DFT results

phonons alone in r2SCAN, at 300 K predicts that La4P3Se in Cmmm has a conduction-electron mean free path at 300 K calculated with r2SCAN plus any correction for spin-orbit interaction of 13.3 nm and an electron-phonon resistivity ρ_e-ph at T = 300 K of 22.97 μΩ·cm.
the Boltzmann equation for a metal (on r2SCAN's electron-phonon coupling, with PBEsol's spin-orbit correction) gives W3Ge4 in I4/mmm a conduction-electron mean free path at 300 K calculated with r2SCAN plus any correction for spin-orbit interaction of 10.1 nm, an electron-phonon resistivity ρ_e-ph at T = 300 K of 50.28 μΩ·cm, a line resistivity at 8 nm linewidth and 300 K (square cross-section, r2SCAN with any spin-orbit coupling correction) of 81.5 μΩ·cm, a r2SCAN Drude scattering time τ of electrons at 300 K, including any SOC correction of 27.0 fs, a r2SCAN electrical resistivity anisotropy ratio (max/min, including any SOC correction) of 1.32 and a ρ_ph(300 K) along the best-conducting direction (r2SCAN, SOC-corrected where applicable) of 42.10 μΩ·cm.
the Boltzmann equation for a metal (on r2SCAN's electron-phonon coupling, with PBEsol's spin-orbit correction) gives Hf2MoTl in P4/mmm a conduction-electron mean free path at 300 K calculated with r2SCAN plus any correction for spin-orbit interaction of 5.9 nm, an electron-phonon resistivity ρ_e-ph at T = 300 K of 36.57 μΩ·cm, a line resistivity at 8 nm linewidth and 300 K (square cross-section, r2SCAN with any spin-orbit coupling correction) of 53.2 μΩ·cm, a r2SCAN Drude scattering time τ of electrons at 300 K, including any SOC correction of 9.5 fs, a r2SCAN electrical resistivity anisotropy ratio (max/min, including any SOC correction) of 1.10 and a ρ_ph(300 K) along the best-conducting direction (r2SCAN, SOC-corrected where applicable) of 35.47 μΩ·cm.
the Boltzmann equation for a metal (on r2SCAN's electron-phonon coupling, with PBEsol's spin-orbit correction) gives Hf3ZrN4 in P6_3/mmc a conduction-electron mean free path at 300 K calculated with r2SCAN plus any correction for spin-orbit interaction of 4.8 nm, an electron-phonon resistivity ρ_e-ph at T = 300 K of 47.21 μΩ·cm, a line resistivity at 8 nm linewidth and 300 K (square cross-section, r2SCAN with any spin-orbit coupling correction) of 46.1 μΩ·cm, a r2SCAN Drude scattering time τ of electrons at 300 K, including any SOC correction of 6.7 fs, a r2SCAN electrical resistivity anisotropy ratio (max/min, including any SOC correction) of 1.85 and a ρ_ph(300 K) along the best-conducting direction (r2SCAN, SOC-corrected where applicable) of 32.73 μΩ·cm.
the Boltzmann equation for a metal (on r2SCAN's electron-phonon coupling, with PBEsol's spin-orbit correction) predicts that ScTaC in Pmmn has a conduction-electron mean free path at 300 K calculated with r2SCAN plus any correction for spin-orbit interaction of 10.7 nm, an electron-phonon resistivity ρ_e-ph at T = 300 K of 22.62 μΩ·cm, a line resistivity at 8 nm linewidth and 300 K (square cross-section, r2SCAN with any spin-orbit coupling correction) of 26.6 μΩ·cm, a r2SCAN Drude scattering time τ of electrons at 300 K, including any SOC correction of 19.0 fs, a r2SCAN electrical resistivity anisotropy ratio (max/min, including any SOC correction) of 5.70 and a ρ_ph(300 K) along the best-conducting direction (r2SCAN, SOC-corrected where applicable) of 14.13 μΩ·cm.
phonons alone in r2SCAN, at 300 K predicts that Pd4Se in P-421c has a conduction-electron mean free path at 300 K calculated with r2SCAN plus any correction for spin-orbit interaction of 4.7 nm and an electron-phonon resistivity ρ_e-ph at T = 300 K of 53.39 μΩ·cm.
the Boltzmann equation for a metal (on r2SCAN's electron-phonon coupling, with PBEsol's spin-orbit correction) predicts that FeB-type hafnium monosilicide has a conduction-electron mean free path at 300 K calculated with r2SCAN plus any correction for spin-orbit interaction of 18.2 nm, an electron-phonon resistivity ρ_e-ph at T = 300 K of 24.23 μΩ·cm, a line resistivity at 8 nm linewidth and 300 K (square cross-section, r2SCAN with any spin-orbit coupling correction) of 63.6 μΩ·cm, a r2SCAN Drude scattering time τ of electrons at 300 K, including any SOC correction of 35.0 fs, a r2SCAN electrical resistivity anisotropy ratio (max/min, including any SOC correction) of 1.28 and a ρ_ph(300 K) along the best-conducting direction (r2SCAN, SOC-corrected where applicable) of 21.61 μΩ·cm.
phonons alone in r2SCAN, at 300 K gives Sm2Cu2Cd in P4/mbm a conduction-electron mean free path at 300 K calculated with r2SCAN plus any correction for spin-orbit interaction of 2.9 nm and a resistivity due to phonon scattering at 300 K, calculated with the r2SCAN functional and any correction for spin-orbit interaction of 50.51 μΩ·cm.
the Boltzmann equation for a metal (on r2SCAN's electron-phonon coupling, with PBEsol's spin-orbit correction) gives Ac2PtSe in R-3m a conduction-electron mean free path at 300 K calculated with r2SCAN plus any correction for spin-orbit interaction of 12.6 nm, an electron-phonon resistivity ρ_e-ph at T = 300 K of 53.74 μΩ·cm, a line resistivity at 8 nm linewidth and 300 K (square cross-section, r2SCAN with any spin-orbit coupling correction) of 87.8 μΩ·cm, a r2SCAN Drude scattering time τ of electrons at 300 K, including any SOC correction of 29.8 fs, a r2SCAN electrical resistivity anisotropy ratio (max/min, including any SOC correction) of 4.14 and a ρ_ph(300 K) along the best-conducting direction (r2SCAN, SOC-corrected where applicable) of 40.15 μΩ·cm.
phonons alone in r2SCAN, at 300 K predicts that Ni4Zn3Si in P4/mmm has a conduction-electron mean free path at 300 K calculated with r2SCAN plus any correction for spin-orbit interaction of 15.8 nm and a resistivity due to phonon scattering at 300 K, calculated with the r2SCAN functional and any correction for spin-orbit interaction of 8.41 μΩ·cm.
phonons alone in r2SCAN, at 300 K gives Sc3InN2 in P6_3/mmc a conduction-electron mean free path at 300 K calculated with r2SCAN plus any correction for spin-orbit interaction of 9.6 nm and a resistivity due to phonon scattering at 300 K, calculated with the r2SCAN functional and any correction for spin-orbit interaction of 17.75 μΩ·cm.
phonons alone in r2SCAN, at 300 K gives Zr2N in P4_2/mnm a conduction-electron mean free path at 300 K calculated with r2SCAN plus any correction for spin-orbit interaction of 5.8 nm and an electron-phonon resistivity ρ_e-ph at T = 300 K of 27.27 μΩ·cm.